DFT results

HfZr2TaS8 [P2] / PBE+D3(BJ) (remark: doubtful) / electronic density of states near the Fermi level (within about 0.4 eV): 0.282 states/eV per atom
SiC2O6 [C222] / MACE-MPA-0 (machine-learned potential) / largest normal-mode wavenumber at the simulation cell's Brillouin-zone center: 1235 1/cm
AlGa3As3P [R3m] / PET-MAD-S 1.6 (machine-learned potential) / mixing energy relative to AlGa3P4 and AlGa3As4 in the P-43m structure: 6.281 meV per atom
molybdenum phosphide, (10-10) surface slab, thickness ≈ 14 Å, As substituted for the outermost P / DFT (PBE) / workfunction: 4.60 eV
MgZnO2 [P3m1], neutral Mg vacancy (site 1 of 3), 48-atom cell, μ_i = μ_i(pure element) / DFT (PBEsol) / formation energy E_f: 7.67 eV
InGa2As3 [Cmc21], (110) surface, 8.0 Å film / PBE+D3(BJ) / electron affinity: 3.76 eV
Ta2NbN3 [Amm2], (010) surface, film 8.8 angstroms in thickness / DFT (PBE) / workfunction: 4.35 eV
Sr2ZrSnO6 [C2/m] / PBE0@PBE / computed VBM–CBM gap: 6.65 eV